Computed values

Crystal; System; Functional; Remark; VBM position above E_F in the charged, jellium-compensated undoped cell with the same hole count [eV]
Si3Ge (P-4m2) with In on 1.04% of the Si sites (3.8×10²⁰ cm⁻³); ordered alloy, periodic array of neutral dopants, site beside 2 Si and 2 Ge, at the undoped r2SCAN lattice, site symmetry mm2, no spin-orbit coupling; r2SCAN; "not checked against measurements; another form is close in energy, and other methods may prefer it"; 0.187